Calculated properties

compound & space group & case & functional & remark & result \\
\hline
MnRuPt₆ & Fm-3m, no. 225 & - & r²SCAN & doubtful & density of states within about 0.4 eV of the Fermi level 0.888 states/eV per atom \\
Ti₆VAl₅ & P2/m, no. 10 & - & r2SCAN+rVV10 & - & density of states within about 0.4 eV of the Fermi level 0.866 states/eV per atom \\
Sr6TaO8 & Fm-3m & - & WC & - & density of states within about 0.4 eV of the Fermi level 0.304 states/eV per atom \\
Zr₅MnSb₃ & P6₃/mcm, no. 193 & AFM stacking of FM (0001) layers & r²SCAN & - & density of states within about 0.4 eV of the Fermi level 0.740 states/eV per atom; largest spin moment on one atom 3.705 μB; energy relative to the ferromagnetic start 60.54 meV per Mn atom \\
W₂Mo₂NbCrC₆ & Cm, no. 8 & -3.6% (001) biaxial strain, out-of-plane dimension fixed & TASK & - & density of states within about 0.4 eV of the Fermi level 0.287 states/eV per atom \\
Mn3Pd7 & C2/m & spins alternating (010) planes & LDA & - & density of states within about 0.4 eV of the Fermi level 0.791 states/eV per atom; largest spin moment on one atom 3.914 μB \\
AuSbAs & P2₁3, no. 198 & - & WC & - & density of states within about 0.4 eV of the Fermi level 0.396 states/eV per atom \\
Ga₂AlNAs₂ & P3m1, no. 156 & fixed Ga₂AlNP₂ cell & BEEF-vdW & - & density of states within about 0.4 eV of the Fermi level 0.088 states/eV per atom \\